First-principles data

Substitutional iridium in C (Fd$\bar{3}$m) (defect charge 0, electron spin 1/2, point symmetry close to C_3v) was studied in DD-PBE0 on HSE06 geometries, where its total spin population on the C atoms equals 0.71 electrons and its total spin population on the Ir atoms equals 0.29 electrons.